Within DFT (PBEsol), Ba2WO5 [Pnma, No. 62] is found to have a formation energy of -2.93 eV per atom.